DFT results

Formula & Space group & System & Functional & Remark & Result \\
\hline
amorphous SiO2 surface at a coverage of 4.1 F atoms per nm² & - & N atom (bonded to C and Mo; one of 2 alike) of intact adsorbed Mo(NtBu)2(NMe2)2, coverage 0.69 per nm² & r2SCAN on r2SCAN+rVV10 geometries & one small patch, and a learned potential made the glass; the surface is metastable, as it has a lower form & initial-state Bader charge of N (no core hole) -1.12 e; Bader charge on N in the core-hole state, including the charge of the hole -1.06 e; adsorbate's uptake of Bader electrons in response to core ionisation (overstates the charge transfer) 0.07 \\
excess oxygen atom in a-Ta50N32O18 & - & mean over cells, no tunneling & PBEsol + harmonic transition-state theory on rescaled r2SCAN geometries and vibrations & not checked against measurements; the glass itself settled at a site, which makes this unsure; a most stable site has a host atom moved to another place, and a lower one may have been missed; the chain of hops may not join up in DFT; exchange with the host's own atoms wasn't searched, and may be easier; for H in metallic glasses such barriers are mostly above the measured ones; a learned potential made the glass; may be off by several orders of magnitude & log10 diff. coeff. (m²/s) at 25 °C -50.5; log10 diff. coeff. (m²/s) at 100 °C -41.6; log10 diff. coeff. (m²/s) at 400 °C -26.0 \\
hydroxylated monoclinic HfO2(-111) with 2.3 terminal and 2.3 bridging OH per nm² & - & ordered monolayer of the silanetriol C12H28O3Si (O-H* + R-Si(OH)3 → O-Si(OH)2R* + H2O, R = dodecyl) & optB88-vdW on rev-vdW-DF2 geometries & this kind of calculation missed its lab check; the silanes aren't cross-linked; at one density or more, protons moved, so the layer isn't quite the equation's product; at one density or more, includes a rearrangement of the surface & most favorable packing density by energy per molecule (2.29 or 4.58) 2.29 molecules/nm² \\
zinc-blende GaAs & F-43m & Mo on Ga's site, net spin 2 μB at charge +1 and 1 μB at charge 0 & hybrid DFT (HSE06) & the spin is unsure; such barriers missed their lab check, and real ones can be far lower & classical activation energy for electron capture at charge +1, from the CC diagram 0.76 eV; Marcus barrier for electron capture in charge state +1 0.81 eV; classical hole capture barrier at charge 0 from the configuration coordinate diagram 2.09 eV; Marcus activation energy for hole capture by the defect in charge state 0 1.80 eV \\
oxidation of the Si-H bond of SiH2(SiH3)-H by H2O2 in HF-containing aqueous solution, SiH2(SiH3)-H modelling Si & - & 3 further explicit waters, etchant at 1 mol/L, its parts already together, multistep oxidation & ωB97M-V/C-PCM//B3LYP-D4 & this method missed its lab check & G_rel of the reactant complex (RC) at 25 °C, with the infinitely separated reactants set to zero 34.1 kJ/mol; free energy of activation from the separated reactants to the first transition state at 25 °C (Si–F bond formation with 2 hydrogen transfers) 104.5 kJ/mol; ΔG(INT) vs. separated reactants (adduct, 25 °C) 98.2 kJ/mol; Gibbs free energy change from the separate reactants to transition state 2 (O–H bond formation, Si–H and O–O bond rupture, H transfer) at 25 °C 154.0 kJ/mol; Gibbs free energy change from the separated reactants to the product complex at 25 °C -393.2 kJ/mol \\
HfSiO4 & I41/amd & F on O's site next to La on Hf's site, in its lowest form at each charge & hybrid DFT (HSE06) & not checked against measurements & ΔE^f (q = 0, hydrostatic, ΔV/V_0 = -1.5%) 381 meV; ΔE^f (q = 0, hydrostatic, ΔV/V_0 = +1.5%) -372 meV; strain-induced shift in formation energy under -2% in-plane biaxial strain on (001), charge state q = 0 672 meV; strain-induced shift in formation energy under +2% in-plane biaxial strain on (001), charge state q = 0 -589 meV; formation enthalpy change of the defect in charge state 0 with uniaxial loading along [100] to -1% strain, preferred orientation 141 meV; formation enthalpy change of the defect in charge state 0 with uniaxial loading along [100] to +1% strain, preferred orientation -160 meV \\
clean Si(001)-2×1 & - & band of the Si-As stretch of AsH2 bonded to Si (mixed with the motion of the slab's own bonds; one mode per cell) at the reacting site after the step AsH3(g) → AsH2* + H* (at the two atoms of one dimer (bare Si and bare Sn)), 2.4 nm² cell & r2SCAN+rVV10 & the product may have lower forms; less sure, as it couples to atoms that were held & contribution of the assigned motion to the band 58 % \\
cubic BAs & F-43m, no. 216 & copper dopant on a boron site, in its lowest form at each charge & DFT (r2SCAN) & not checked against measurements & double acceptor level (-2/-1) above E_v 0.81 eV; d(E_T − E_V)/dp, -1/-2 level 0 meV/GPa; ∂(E_CBM − ε(-1/-2))/∂P -7 meV/GPa \\
F-terminated bixbyite Y2O3(111) (3.1 F nm⁻²) & - & reaction Y(TMEDA)* + 3 F* → Y vacancy + YF3(TMEDA)(g) (TMEDA = tetramethylethylenediamine) at a top Y atom (originally bonded to 3 O and 3 F), 1.94 nm² cell & RPBE//r2SCAN+rVV10 & not checked against measurements & desorption energy of the volatile etch product 4.00 eV \\
low-density non-crystalline InGaZnO4 (mass density 5.53 g/cm³) & - & Zn atom (bonded to 4 O and 1 H; to 4 O without the defect; 1.81 Å from the defect) at an O vacancy holding two H (charge 0; as two H on metals; the missing O was bonded to 3 In and 1 Ga; nearest metals Ga at 1.9 Å, In at 2.3 Å, In at 2.4 Å, In at 2.8 Å and Zn at 3.3 Å) & DFT (r2SCAN) & not checked against measurements; a learned potential made the glass; includes a lasting rearrangement of the glass; with the core hole its sign may differ & initial-state Zn 1s core-level binding energy shift relative to the Zn average in the defect-free film -0.23 eV; Zn 1s BE shift (initial state only, same atom, defective minus pristine) 0.09 eV \\
hydroxyl-terminated bixbyite In2O3(111) with 3.4 bridging OH groups per square nanometer & - & C atom (in C2H3O2; bonded to 3 H and C) of the adsorbed product of the step OH* + AcOH → OAc* + H2O, coverage 0.56 per nm² & r2SCAN ΔSCF on r2SCAN+rVV10 geometries & the product may have lower forms & C 1s binding energy (referenced to the vacuum level of the adsorbate-free surface, calibrated to one measured line) 289.86 eV \\
HI(ads) → H(ads) + I(ads) on Mo(321) with 6.3 I atoms per nm² preadsorbed & - & 1.11 nm² cell & optB88-vdW//rev-vdW-DF2 & the same calculation in rev-vdW-DF2 missed its lab check on clean surfaces' barriers; an adsorbed state may be short-lived & barrier height from the adsorbed reactant to the transition state 0.10 eV \\
amorphous Ga-Zn oxide (Ga:Zn = 1:5) & - & Zn atom (neighbours O at 1.95, 1.99 and 2.01 Å; H at 1.74 Å; nearest metal Zn at 2.89 Å; 1.74 Å from the defect) at an O vacancy holding one H (charge 0; as H on metal; the missing O was bonded to 1 Ga and 2 Zn; nearest metals Ga at 1.6 Å, Zn at 1.9 Å, Zn at 1.9 Å, Zn at 2.9 Å and Ga at 3.2 Å) & DFT (r2SCAN) & not checked against measurements; a learned potential made the glass; it may ionize in a larger cell; the isotropic part lacks core polarization; this form is never the stable one in HSE06 & a_iso(⁶⁷Zn) -19.1 MHz; zinc-67 principal hyperfine parameter A of smallest magnitude -14.0 MHz; ⁶⁷Zn hyperfine tensor eigenvalue of second-largest magnitude -20.2 MHz; ⁶⁷Zn hyperfine principal value (largest in magnitude) -23.2 MHz \\
amorphous multicomponent oxide with In, Ga and Zn cations in a mole ratio of 1:3:6 & - & O atom (bonded to 1 In, 1 Ga and 2 Zn; to 1 Ga and 3 Zn without the defect; 3.67 Å from the defect) at interstitial H (charge +1; as a hydroxyl; nearest metals Zn at 2.4 Å, Zn at 2.4 Å, Zn at 2.5 Å, Ga at 2.6 Å and Zn at 2.6 Å) & HSE06 on r2SCAN geometries & such values missed their lab check; a learned potential made the glass & ¹⁷O quadrupole coupling constant (C_Q) 4.24 MHz \\
intermediate of the gas-phase ligand exchange Rh(EtCp)(cod) + AlH3 → RhH(cod) + AlH2(EtCp) & - & singlet, with both the old and the new bonds; cod: 1,5-cyclooctadiene & PBE0-D3(BJ)//ωB97X-D3(BJ) & not checked against measurements & enthalpy at 298 K with respect to the infinitely separated reactants -66.1 kJ/mol \\
ZrSiO4 & I4_1/amd, no. 141 & hydrogen interstitial defect next to a hydrogen interstitial defect, charge -1, spin 1/2, about C1 symmetry, nucleus: O with 1 Si at 1.61 Å and 2 Zr at 2.22 to 2.23 Å, 2.23 Å from the atom with the most spin & PBEsol on HSE06 geometries & this charge is never the stable one; the sign means little, as η is near 1 & eQV_zz/h at the ¹⁷O nucleus -2.43 MHz \\
Co(CH2CHCH2)(CO)3* → Co(CH2CHCH2)(CO)2* + CO* on the (100) face of CoSi, Co/Si-terminated, with 2.6 N(CH3)2 nm⁻² preadsorbed & - & 1.56 nm² cell & harmonic transition-state theory on rev-vdW-DF2 & this method missed its lab check on clean surfaces' barriers; an adsorbed state may be short-lived; may be too fast, as any rise to the separated fragments isn't counted & log10(k_f/s⁻¹) at 200 °C 11.8; log10(k_f/s⁻¹) at 300 °C 12.1; log10(k_f/s⁻¹) at 400 °C 12.3 \\
SiO2 on 4H-SiC(11-20) & - & O atom (bonded to 3 Si at 1.82 to 1.84 Å; 0.3 Å from the defect's centre; 2.5 Å into the 4H-SiC from the interface) at a C vacancy (charge +1; spin moment 1 μB; 2.2 Å into the 4H-SiC from the interface) in a stack & r2SCAN ΔSCF on HSE06 geometries & atoms' shifts narrowly missed their lab check; one small model of the interface; the mean of any spin-split line; atoms move off their sites & O 1s core-level shift relative to the same atom in the defect-free structure 1.90 eV \\
initially bare Al(110), then modified (added Cl: 6.7 per nm²) & - & recoil ejection of Cl from the surface, kick along the outward normal to the Cl atom, which has 1 Cl-Al bond to the surface and is outermost, 0.90 nm² cell at 0 K, one trajectory after a recoil of 4.793 eV & r2SCAN molecular dynamics & - & F_restoring on Cl at t = 10.3 fs 2.13 eV/Å; F_restoring on Cl at t = 22.6 fs 1.85 eV/Å; F_restoring on Cl at t = 37.05 fs 1.41 eV/Å; F_restoring on Cl at t = 51.19 fs 1.04 eV/Å; F_restoring on Cl at t = 71.23 fs 0.78 eV/Å; F_restoring on Cl at t = 94.31 fs 0.33 eV/Å \\
A-La2O3 & - & tin dopant on a lanthanum site, net spin 1 μB at charge 0 and 0 μB at charge -1 & HISS & one charge is never the lowest (negative U); such values missed their lab check & vertical luminescence energy for conduction-band electron capture, initial defect charge 0 1.19 eV; vertical optical transition energy for electron ionization at q = -1 3.99 eV \\
amorphous multicomponent oxide with In, Ga and Zn cations in a mole ratio of 4:2:3 & - & Ga atom (with a share of the trapped electrons; neighbours O at 1.89, 1.93 and 1.94 Å; nearest metal Zn at 2.68 Å; 1.66 Å from the defect) at an O vacancy holding one H (charge -1; as H on metal; the missing O was bonded to 1 In, 1 Ga and 2 Zn; nearest metals Ga at 1.7 Å, Zn at 1.9 Å, Zn at 1.9 Å, In at 2.6 Å and Ga at 3.2 Å) & DFT (r2SCAN) & such values missed their lab check; a learned potential made the glass; metals trap two of the electrons, and in HSE06 such forms are almost never as stable as charge +1 & ⁷¹Ga QCC (C_Q) -16.1 MHz; electric-field-gradient (EFG) asymmetry η 0.61 \\
wurtzite GaN & P63mc & P on N's site next to interstitial H, net spin 1 μB at charge 0 and 0 μB at charge -1, in a metastable form at charge -1 & DFT (r2SCAN) & one charge is never the lowest (negative U); such values missed their lab check & energy released on relaxing charge state 0 from the equilibrium geometry of charge state -1 to its own 0.91 eV; Huang–Rhys factor in charge state 0, starting from the geometry of charge state -1 21; energy of the effective phonon mode at charge 0, 1D configuration coordinate for the 0/-1 transition 39 meV; energy released on relaxing charge state -1 from the equilibrium geometry of charge state 0 to its own 1.26 eV; Huang–Rhys factor in charge state -1, starting from the geometry of charge state 0 24; energy of the effective phonon mode at charge -1, 1D configuration coordinate for the 0/-1 transition 51 meV \\
the gas-phase protolysis Al(CH3CH(CH3)O)(CH3)2 + CH3C(O)OH → Al(CH3CH(CH3)O)(CH3C(O)O)(CH3) + CH4 & - & - & ωB97M-V//ωB97X-D3(BJ) & this method missed its lab check on activation energies & ΔH‡ (298 K, singlet path, vs. separated reactants) -74.1 kJ/mol \\
Al3O3N (amorphous) & - & reaction Al-N + H2 → Al-H + H-N of one molecule with one Al-N bond, mean over 3 typical bonds & rev-vdW-DF2 on r2SCAN+rVV10 geometries & barely checked against measurements; a learned potential made the glass; probably about 0.2 eV too low, to judge by coupled cluster on molecules; the search is unsure in glasses with a metal; at some sites the attacked bond doesn't fully break & energy of the transition state with respect to the separated reactants (free molecule and glass) 2.70 eV \\
amorphous In-Ga mixed oxide with a molar In-to-Ga ratio of 3:1 & - & O atom (of those within 4 Å) whose 1s level changes most at an O vacancy (charge 0) & DFT (r2SCAN) & such values missed their lab check; a learned potential made the glass; some sites may ionize in a larger cell; some sites aren't minima in HSE06; some sites include a lasting rearrangement of the glass & mean magnitude of the ¹⁷O quadrupolar coupling constant C_Q over 28 sites 3.86 MHz; lower end of the range of ¹⁷O C_Q magnitudes across 28 sites 1.17 MHz; upper end of the range of ¹⁷O C_Q magnitudes across 28 sites 6.86 MHz; variability (1 SD) in the magnitude of the ¹⁷O QCC (C_Q) across 28 sites 1.68 MHz; mean magnitude of the ¹⁷O quadrupolar coupling constant C_Q over the 10 sites coordinated by 2 In and 1 Ga 5.06 MHz; mean magnitude of the ¹⁷O quadrupolar coupling constant C_Q over the 3 sites coordinated by 2 In and 2 Ga 2.42 MHz \\
CO2-adsorbed slab of hydroxylated β-Ga2O3(010) with 5.8 terminal OH and 5.8 bridging OH per nm² & - & coverage 0.73 per nm², intact & HSE06-D3//r2SCAN+rVV10 & not checked against measurements & E_ads (negative for stable adsorption) -0.32 eV \\
clean Ir(111) single-crystal surface & - & ordered monolayer of the phosphonic acid C7H9O3P (R-PO(OH)2 → RPO3H* + ½ H2, R = benzyl), 4.49 molecules per nm², 2 per cell & optB88-vdW on rev-vdW-DF2 geometries & not checked against measurements; a thicker slab probably binds a little more strongly & per-molecule reaction energy ΔE_r (from the uncoated surface and gaseous reactant, ΔE_r < 0 favorable) -1.74 eV \\
the reaction RuCl2(CO)3* + H* → RuCl(CO)3* + HCl* on Al-terminated RuAl(100) precovered with 13.0 H per nm² & - & 1.07 nm² cell & r2SCAN+rVV10//rev-vdW-DF2 & the same calculation in rev-vdW-DF2 missed its lab check on clean surfaces' barriers; only an estimate, as no saddle converged; the clean surface's value is doubtful & change in transition-state energy from the clean surface, with both energies relative to the gas -0.07 eV \\
clean InAs(110) surface & - & Cl atom (in ClMoO2; bonded to Mo) of the adsorbed product of the step MoO2Cl2 → MoO2Cl* + Cl*, coverage 0.64 per nm² & r2SCAN+rVV10 & the product may have lower forms & d_Cl-Mo 2.24 Å; z coordinate relative to the highest non-hydrogen atom of the slab without adsorbate 3.2 Å \\
bare Cu(100) & - & surface Cu atom (bonded to 8 Cu, and to O of the adsorbate; 0.1 Å above the adsorbate-free surface's top heavy atom) beside intact adsorbed HCOOH, coverage 0.99 per nm² & r2SCAN ΔSCF on r2SCAN+rVV10 geometries & - & binding energy of the Cu 2p3/2 photoemission line (zero at the Fermi level, calibrated using one measured line) 932.39 eV; XPS chemical shift of Cu 2p3/2 from the substrate component -0.41 eV; initial-state contribution to the Cu 2p3/2 core-level shift relative to the substrate peak -0.55 eV; final-state relaxation term in BE(Cu 2p3/2) − BE(substrate Cu 2p3/2) 0.14 eV \\
alpha-quartz GeO2 & P3121 & F on O's site next to F on O's site, charge -1, spin 1/2, about C1 symmetry & hybrid DFT (HSE06) & this charge is never the stable one & total spin-up minus spin-down population of the F atoms 0.05 electrons; total spin-up minus spin-down population of the Ge atoms 0.62 electrons; total spin-up minus spin-down population of the O atoms 0.33 electrons \\
intermediate in the homogeneous gas-phase conversion of Ta(OH)3I2 and H2O into Ta(OH)4I and HI via protolysis & - & singlet, whose only reacting bonds are the old H-O and the new Ta-O & ωB97X-D3(BJ) & - & H–I distance (bond formed in the reaction) 2.23 Å; Mayer bond index of the H-I bond that the reaction creates 0.29 \\